Computed values

r2SCAN predicts that an O atom (bonded to 1 In, 1 Ga and 2 Zn; 3.74 Å from the defect) at interstitial H (charge +1; as a hydroxyl; nearest metals Zn at 2.5 Å, In at 2.6 Å, Ga at 2.9 Å, Zn at 2.9 Å and Zn at 3.1 Å) in a-InGaZnO₄ model prepared by cooling at 3 K/ps (remark: not checked against measurements; a learned potential made the glass; includes a lasting rearrangement of the glass; without the cell's charged background, about 0.2 eV higher per unit of positive charge; with the core hole its sign may differ) has an O 1s binding energy shift in the initial-state approximation, relative to the O mean in the pristine film of 0.04 eV and an O 1s binding energy shift in the initial-state approximation, relative to the same atom without the defect of 0.02 eV.